Q: What does transition-state theory on rev-vdW-DF2//r²SCAN+rVV10 give for HfCl4 adsorbed on a full inhibitor layer of trimethoxy(phenyl)silane (bound by SiPh(OMe)3 + H* → SiC8H11O2* + CH4O; 2.1 per nm²), less one molecule per cell, on amorphous SiO2 with 4.1 OH per nm² (1.45 nm² cell, gas at 10 Pa) (remark: not checked against measurements; one patch of a glass that a learned potential made; the reference layer relaxed to a lower form; the slab has a lower form; with estimated vibrations)?
A: The log10 of the equilibrium fractional coverage by the intact molecule, ignoring reactions (250 °C) is -2.5.